Computed values

Formula & Space group & System & Method & Result \\
\hline
3R-WS2 & R3m & sheet, 2 layers & PBE+D3(BJ) & mean nearest-neighbour distance 2.409 Å; thickness excluding van der Waals radii 9.220 Å; average interlayer spacing 6.069 Å \\
(10-10) rhombohedral ordered PbS0.75Se0.25 surface & R-3m & d_slab = 3.7 Å & PBE & mean nearest-neighbour distance 2.685 Å; film thickness (nucleus to nucleus) 3.268 Å; smallest interatomic separation 2.541 Å \\
(110) tetragonal AlCu surface & P4/mmm & d_slab = 18.0 Å & PBEsol & mean nearest-neighbour distance 2.562 Å; film thickness (nucleus to nucleus) 16.36 Å; smallest interatomic separation 2.509 Å \\
(001) tetragonal Sc2AlN3 surface & I4/mmm & d_slab = 13.0 Å & PBEsol & mean nearest-neighbour distance 2.063 Å; film thickness (nucleus to nucleus) 10.62 Å; smallest interatomic separation 2.027 Å \\
Zn2NCl & R3m & sheet, 1 layer & PBE+D3(BJ) & mean nearest-neighbour distance 2.052 Å; thickness excluding van der Waals radii 3.488 Å; unit-cell edge length a 3.443 Å \\
MnP-type PtGe & Pnma & (010) surface, 5.6 Å film & PBE & mean nearest-neighbour distance 2.491 Å; film thickness (nucleus to nucleus) 3.784 Å; smallest interatomic separation 2.468 Å \\
(11-20) hcp Ni surface & P6_3/mmc & d_slab = 7.5 Å & PBE & mean nearest-neighbour distance 2.385 Å; film thickness (nucleus to nucleus) 5.991 Å; smallest interatomic separation 2.368 Å \\
(110) tetragonal NbN surface & I4_1md & d_slab = 7.2 Å & PBE & mean nearest-neighbour distance 2.140 Å; film thickness (nucleus to nucleus) 6.056 Å; smallest interatomic separation 2.101 Å \\
YAl4N5 & C2/m & (100) surface, 4.3 Å film & PBEsol & mean nearest-neighbour distance 1.861 Å; film thickness (nucleus to nucleus) 3.130 Å; smallest interatomic separation 1.805 Å \\
(100) tetragonal SrAl4 surface & I4/mmm & d_slab = 6.6 Å & r2SCAN & mean nearest-neighbour distance 2.816 Å; film thickness (nucleus to nucleus) 4.747 Å; smallest interatomic separation 2.623 Å \\
MgIr2Si & Fm-3m & (110) surface, 8.4 Å film & r2SCAN & mean nearest-neighbour distance 2.527 Å; film thickness (nucleus to nucleus) 7.434 Å; smallest interatomic separation 2.469 Å \\
orthorhombic GeTe & Ibam & atomically thin sheet, 1L nanosheet & rev-vdW-DF2 & mean nearest-neighbour distance 2.777 Å; thickness excluding van der Waals radii 3.514 Å; unit-cell edge length a 4.031 Å; b lattice parameter 10.45 Å \\